PBEsol on HSE06 geometries predicts that a nearest-neighbor La_Hf–F_O pair in baddeleyite-type hafnium(IV) oxide (charge -1, spin 1/2, on the O site with 3 Hf at a mean 2.08 Å, about C1 symmetry, nucleus: La with 6 O at 2.22 to 2.43 Å and 1 F at 2.34 Å, part of the defect, 4.23 Å from the atom with the most spin) (remark: hardly checked against measurements for such a metal; this charge is never the stable one; the isotropic part lacks core polarization) has an isotropic ¹³⁹La hyperfine coupling a of -0.48 MHz and an axial ¹³⁹La hyperfine coupling b (A∥ = a + 2b) of 0.30 MHz.